Within r2SCAN meta-GGA, near-interfacial V_O defect containing 2 added H atoms, a-Al2O3 on a-InGaZnO4 (distance from interface 2 into the amorphous InGaZnO4: 0.7 Å) (remark: one site in one model; a lower structure may be missing; the passivant doesn't stay bonded at the defect; an unsure charge correction; its depth differs with its charge; not checked against measurements) is found to have a passivation reaction energy (negative if exothermic) exchanging atoms with H2 molecules (Fermi level at mid-gap of amorphous InGaZnO4) of -3.38 eV. Within HISS, near-interfacial V_O defect containing 2 added H atoms, a-SiO2 on a-InGaZnO4 (distance from interface 1 into the amorphous InGaZnO4: 1.3 Å) (remark: one site in one model; a lower structure may be missing; the passivant doesn't stay bonded at the defect; includes a wider rearrangement of the stack; an unsure charge correction; not checked against measurements) is found to have a passivation reaction energy (negative if exothermic) exchanging atoms with H2 molecules (Fermi level at mid-gap of amorphous InGaZnO4) of -3.63 eV.